{"compound": "triclinic Hf₃SnO₈", "space_group": "#1", "system": "(1̄11) face", "method": "r2SCAN+rVV10", "γ_surf [J m⁻²]": 1.57}
{"compound": "orthorhombic ScCrMn", "space_group": "#38", "method": "DFT (r2SCAN)", "crystal density [g cm⁻³]": 4.79, "signed distance to the hull of all other phases (positive above) [meV atom⁻¹]": 44, "cohesive energy E_c [eV atom⁻¹]": 3.61, "DOS at the Fermi level [per eV per atom]": 0.78}